First-principles data

Crystal	System	Method	Remark	ΔE$_{seg}$ (reference: solute at its most stable site in bulk Cu, negative = favourable) [eV]
interstitial S at the asymmetric 52.2° grain boundary (3 -4 0)/(2 -11 10) (Σ75) in fcc Cu	site ranked 33 of 62 from the most stable by a learned potential, 1.04 solute atoms per nm²	PBEsol	not checked against measurements; the solute changed the boundary's structure	-0.42